Simulation summary

| crystal | space group | system | functional | remark | energy of formation [eV per atom] |
|---|---|---|---|---|---|
| Hf3S2SeTe3 | R3, no. 146 | freestanding sheet, layer number N = 1 | DFT-r2SCAN | doubtful: it includes the strain energy of another functional's geometry | -1.3 |
| ScGaAl8N10 | Cm | - | BEEF-vdW | - | -1.3 |
| ordered AcLa2O4I0.5Br0.5 | I4/mmm, no. 139 | - | MS0 | doubtful: it includes the strain energy of another functional's geometry | -3.4 |
| MnFeCo3Pd3 | C2/m, no. 12 | - | MACE-MPA-0 (machine-learned potential) | - | 0.0 |
| LiBa3SrB3N6 | R-3m, no. 166 | - | DFT-r2SCAN | - | -1.2 |
| ordered HfS1.4Se0.6 | Cm, no. 8 | - | PET-OMat-S (machine-learned potential) | doubtful: it includes the strain energy of another functional's geometry | -1.5 |
| Ta4WRu | P4/mmm, no. 123 | - | optB88-vdW | doubtful: it includes the strain energy of another functional's geometry | -0.2 |
| Rb2SrCr2O8 | R-3m | - | revTPSS | doubtful: it includes the strain energy of another functional's geometry | -2.1 |
| Ti4TaRu5 | P4/mmm, no. 123 | - | r2SCAN+SOC | - | -0.8 |
| MgIr2Sn2 | P-3m1 | - | DFT-HSE06 | doubtful: it includes the strain energy of another functional's geometry | -0.4 |
| Ti3NiS6 | R-3, no. 148 | - | r2SCAN+rVV10 | doubtful: it includes the strain energy of another functional's geometry | -1.5 |
| Ta3Mo3C5N | P2, no. 3 | - | DFT-r2SCAN | - | -0.4 |
| Hf3Zr2S2Se8 | Cm | sheet, 1 layer | HSE06+D3(BJ) | doubtful: it includes the strain energy of another functional's geometry | -1.4 |
| Ba2Ir2S3O | Pm, no. 6 | - | LAK | doubtful: it includes the strain energy of another functional's geometry | -1.4 |
| Ga6PAs5 | C2, no. 5 | - | DFT-HSE06 | - | -0.5 |
| TiPdP | Pnma, no. 62 | - | DFT-r2SCAN | doubtful: it includes the strain energy of another functional's geometry | -1.0 |